ωB97X-D3(BJ) gives gaseous Mo(tBu)Cl5⁺ (doublet, rearranged, cation of: (tert-butyl)pentachloromolybdenum) a zero point energy (ZPE) of 3.546 eV.
ωB97X-D3(BJ) predicts that gaseous Hf(SH)2⁺ (doublet, cation of: bis(sulfanyl)hafnium) has a zero point energy (ZPE) of 0.466 eV, a harmonic frequency of the softest vibrational mode of 95 cm^-1 and a largest harmonic wavenumber of 2660 cm^-1.
ωB97X-D3(BJ) gives gaseous MoO2⁺ (doublet, cation of: molybdenum dioxide) a zero point energy (ZPE) of 0.159 eV.
ωB97X-D3(BJ) predicts that gaseous [(LiBr)2]⁺ (doublet, cation of: lithium bromide dimer) has a zero point energy (ZPE) of 0.095 eV.
ωB97X-D3(BJ) gives gaseous SeCl(OMe)⁺ (doublet, cation of: chloro(methoxo)selenium) a zero point energy (ZPE) of 1.191 eV, a harmonic frequency of the softest vibrational mode of 85 cm^-1 and a largest harmonic wavenumber of 3223 cm^-1.
ωB97X-D3(BJ) predicts that gaseous NbFCl4⁻ (doublet, anion of: tetrachlorofluoroniobium) has a zero point energy (ZPE) of 0.188 eV, a harmonic frequency of the softest vibrational mode of 62 cm^-1 and a largest harmonic wavenumber of 674 cm^-1.
ωB97X-D3(BJ) gives gaseous SiF2(NHMe) (name: difluoro(methylamido)silicon) a zero point energy (ZPE) of 1.651 eV.
ωB97X-D3(BJ) gives gaseous ZrCl3(NEt2)⁻ (doublet, anion of: trichloro(diethylamido)zirconium) a zero point energy (ZPE) of 3.849 eV.